First-principles data

| Compound | Space group | Case | Functional | Remark | Result |
|---|---|---|---|---|---|
| platinum dialuminide | Fm-3m | germanium dopant on an aluminum site | RPBE on r2SCAN geometries | not checked against measurements | heat of solution of germanium (references: bulk Ge and bulk Al) 0.72 eV |
| an extra Ir atom in porous organosilicate glass (SiCOH) with two methyl groups to three Si | - | charge +2, Fermi level at mid-gap, mean over cells' lowest sites | DD-PBE0 on r2SCAN geometries | not checked against measurements; the glass is a bond-switching model; this method may prefer other sites | E_sol (ref. free Ir atom) 0.62 eV |
| niobium(IV) carbide | Fm-3m | boron trapped by the carbon vacancy, B coordinated by 6 Nb, vacancy formation energy included, referenced to α-rhombohedral B and elemental C | r2SCAN+rVV10 on rescaled r2SCAN geometries | not checked against measurements; the defect's cell may have distorted, which slightly raises its energy | solution energy E_sol excluding zero-point energy 0.19 eV |
| Mo interstitial in a-SrTiO3 | - | charge +3, Fermi level at the gap centre, ⟨lowest-energy site⟩ averaged over the simulation cells | DD-PBE0 on r2SCAN geometries | not checked against measurements; a learned potential made the glass | E_sol (ref. free Mo atom) -6.11 eV |
| glassy TiSi2O6 | - | one Ne atom, deepest energy well in a single cell, centered 3.12 Å from the closest atom of the undisturbed matrix, with a closest contact of 3.12 Å between Ne and O | PBE0-D3(BJ) on r2SCAN+rVV10 geometries | not checked against measurements; a learned potential made the glass | solution energy (relative to the free gas, negative if bound) -0.10 eV |
| Pd | Fm-3m | interstitial Br, most stable site, Br next to 6 Pd, Br taken from HBr with release of H2 | r2SCAN+rVV10 on rescaled r2SCAN geometries | not checked against measurements; run without spin, though r2SCAN would give the crystal moments; the small cell strains the interstitial, raising its energy | solution energy E_sol excluding zero-point energy 4.43 eV; solution energy including r2SCAN zero-point energy 4.45 eV |
| TiAlN2 | I41/amd | tantalum at an interstitial site, chemically ordered alloy | optB86b-vdW on r2SCAN geometries | not checked against measurements; it pushes an atom of Al off its site | Ta defect formation energy (reference: elemental bulk Ta) 8.32 eV |
| ruthenium monosilicide | Pm-3m | titanium dopant on a ruthenium site | PBEsol on r2SCAN geometries | not checked against measurements | heat of solution of titanium (references: bulk Ti and bulk Ru) 1.23 eV |
| Ta4N3 | I4/mmm | palladium at an interstitial site, vacancy-ordered B1 superstructure | PBEsol on r2SCAN geometries | not checked against measurements | Pd defect formation energy (reference: elemental bulk Pd) 4.52 eV |
| Nb4N3 | I4/mmm | zinc dopant on a niobium site, lowest-energy inequivalent site | DFT (r2SCAN) | not checked against measurements | heat of solution of zinc (references: bulk Zn and bulk Nb) 2.17 eV |
| Ni3Si | Pm-3m | Pd on Si's site, rich limits set by the pure elements or spontaneous vacancies, ignoring other compounds | DFT (r2SCAN) | not checked against measurements | solution energy of Pd under Ni-rich conditions, relative to bulk Pd 1.26 eV; solution energy of Pd under Si-rich conditions, relative to bulk Pd 3.00 eV |
| rhodium aluminide | Pm-3m | zinc dopant on an aluminum site | optB86b-vdW on r2SCAN geometries | not checked against measurements | heat of solution of zinc (references: bulk Zn and bulk Al) 0.80 eV |
| an extra Au atom in amorphous Ti47N33O20 | - | relaxed from the largest voids, mean over sites | RPBE on r2SCAN geometries | not checked against measurements; a learned potential made the glass | solution energy with respect to elemental bulk Au 1.78 eV |
| tungsten mononitride | Pm-3m | palladium dopant on a nitrogen site | PBEsol on r2SCAN geometries | not checked against measurements | heat of solution of palladium (references: bulk Pd, N2) 4.08 eV |
| Ta4N5 | I4/m | oxygen trapped by the tantalum vacancy, V_Ta-trapped O, 3 Ta/1 N coordination, host N relaxed away from lattice sites, V_Ta formation counted, referenced to O2(g) and pure Ta | r2SCAN+rVV10 on rescaled r2SCAN geometries | not checked against measurements | solution energy E_sol excluding zero-point energy 1.96 eV; solution energy including r2SCAN zero-point energy 1.99 eV |
| ZrSi2 | Cmcm | interstitial Zn | RPBE on r2SCAN geometries | not checked against measurements | Zn defect formation energy (reference: elemental bulk Zn) 2.17 eV |